orthorhombic nickel monosilicide [Pnma], Hf(Ni) center
functional: RPBE + defect scattering theory
remark: not checked against measurements
orientationally averaged specific residual resistivity (dilute limit): 43.1 μΩ cm per at.%

reaction of Ru(acac)3* with O* on Ru(0001) to give Ru(CH₃C(O)CHC(CH₂)O)(acac)2* and OH*, acac: acetylacetonate
functional: rev-vdW-DF2
remark: this method missed its lab check; an adsorbed state has a lower form, perhaps behind a barrier; the barrier may be too low, as DFT didn't follow the whole path
activation energy relative to the separately adsorbed reactants: 1.12 eV

monoclinic ZrO2 [P21/c], vacancy of O next to a vacancy of Zr, charge -3, spin 1/2, on the O site with 3 Zr at a mean 2.09 Å, about C1 symmetry, nucleus: Zr with 6 O at 2.04 to 2.26 Å, with the most spin
functional: HSE06
N↑ − N↓ in the atom's Voronoi cell: 0.402 electrons
s-orbital spin population in the atom's PAW sphere: 0.038 electrons
atomic p spin population ρ_p (PAW sphere): 0.007 electrons
integrated d spin density inside the atomic PAW sphere: 0.189 electrons
f-electron spin density integrated over the atomic PAW sphere: 0.001 electrons

pristine RuAl (110) facet, surface Ru atom (bonded to 6 Al and 4 Ru, and to Cl of the adsorbate; level with the adsorbate-free surface's top heavy atom; one of 2 alike) beside reacted InCl3 (split into ClIn (on Ru) and 2 × Cl (on Al and Ru)), 1.00 nm⁻² coverage
functional: r²SCAN on r²SCAN+rVV10 geometries
remark: other products may be lower
atoms-in-molecules (AIM) charge on Ru in the ground state: -1.60 e
final-state Bader charge of Ru, including the core-hole charge: -1.46 e

amorphous Ga2O3, O atom (bonded to 3 Ga at 1.84 to 1.94 Å) (the lower in coupling of 2 such), defect-free, quenched sample 4
functional: r2SCAN
remark: such values missed their lab check; a learned potential made the glass
¹⁷O QCC (C_Q): 5.68 MHz
electric field gradient asymmetry parameter: 0.60

monoclinic HfO2 [P21/c], Co on Hf's site, net spin 3 μB at charge +2 and 2 μB at charge +1, in a metastable form at charge +1
functional: HISS
remark: the same atoms are lower as another defect; the spin is unsure; a lower electronic state was found; such values missed their lab check
vertical emission energy for radiative capture of an electron by the defect in charge state +2: 4.47 eV

substitutional Cl at a site 4.5 Å below the Ti(0001) surface, off-site relaxation of Cl
functional: rev-vdW-DF2
remark: magnetic, but relaxed without spin; a whole plane shifted sideways, so it may depend on the slab's size
h_Cl above the clean-surface top atomic plane: -3.96 Å
off-site displacement of Cl: 0.89 Å
shortest Cl–Ti distance: 2.46 Å
Bader charge on Cl: -1.04 e
largest shift in a host atom's position: 0.49 Å

0.25 ML O(fcc)/Ir(111)-(2×2), Si atom (bonded to 3 H and N; one of 3 alike) of intact adsorbed trisilylamine, 0.98 nm⁻² coverage
functional: PBEsol ΔSCF on r²SCAN+rVV10 geometries
remark: its lab check passed, but had no case like this; at best metastable, as a reacted form is lower
BE(Si 2p3/2) relative to the Fermi edge with single-line experimental calibration: 100.49 eV

4H-carborundum, (P(C) + Cᵢ) complex, 4H structure, charge state -1, at the carbon site coordinated by 4 silicon atoms at 1.88 to 1.90 Å
functional: r2SCAN
remark: such values missed their lab check; the frozen core may make Si's shifts 10 to 20% too large
initial-state Si 2p core-level shift ΔE_B with respect to the perfect crystal for the atom at 1.5 Å from the defect centre: -0.67 eV
initial-state Si 2p core-level shift ΔE_B with respect to the perfect crystal for the atom at 1.9 Å from the defect centre: -0.79 eV
initial-state Si 2p core-level shift ΔE_B with respect to the perfect crystal for the atom at 2.5 Å from the defect centre: -0.64 eV
initial-state Si 2p core-level shift ΔE_B with respect to the perfect crystal for the atom at 2.6 Å from the defect centre: -1.51 eV
initial-state Si 2p core-level shift ΔE_B with respect to the perfect crystal for the atom at 3.1 Å from the defect centre: -0.20 eV
initial-state Si 2p core-level shift ΔE_B with respect to the perfect crystal for the atom at 3.2 Å from the defect centre: -0.29 eV

the gas-phase reaction GaI3 → GaI2 + I
functional: a collision-limit estimate on ωB97M-V//PBE0-D3(BJ)
remark: not checked against measurements
log₁₀ of the upper-bound high-pressure-limit rate coefficient in s⁻¹ at 200 °C: -10.7
log₁₀ of the upper-bound high-pressure-limit rate coefficient in s⁻¹ at 300 °C: -5.8
log₁₀ of the upper-bound high-pressure-limit rate coefficient in s⁻¹ at 400 °C: -2.4

polar orthorhombic (Pca21) HfO₂ with Nb on 6.25% of the cation sites and N on 3.12% of the anion sites, fully relaxed, one Hf₃₀Nb₂O₆₂N₂ special quasirandom structure (SQS), single-domain, x_1 along the long axis and x_3 along P, with P referenced to fluorite
functional: r²SCAN+rVV10
remark: not checked against measurements
elastic stiffness C11: 398 GPa
elastic stiffness C22: 416 GPa
elastic stiffness C33: 413 GPa
elastic stiffness C23: 135 GPa
elastic stiffness C13: 116 GPa
elastic stiffness C12: 149 GPa

aqueous Si-N scission with the HF/H₃O⁺ pair as the etchant (Si(CH₃)(NH₂)₂-NHSiH₃ cluster for SiCN), 1 M pre-complexed etchant, +3 explicit H2O, associative route
functional: ωB97M-V/SMD//B3LYP-D4
remark: this method missed its lab check; probably overstates the barrier, as another protonated group would leave first; another path, with a much lower barrier, may be taken instead; ωB97M-V's Si-N barriers are far below those from measured etch rates
ΔG‡ component at 25 °C from the electronic energy in vacuum: 58.3 kJ mol⁻¹
continuum solvation term of the activation Gibbs energy ΔG‡ at 25 °C: -10.7 kJ mol⁻¹
zero-point correction to the Gibbs free energy barrier at 25 °C: -1.4 kJ mol⁻¹
thermal correction to ΔH‡ at 25 °C (ZPE not included): -5.3 kJ mol⁻¹
entropic contribution (−TΔS‡) to the Gibbs free energy of activation at 25 °C: 11.1 kJ mol⁻¹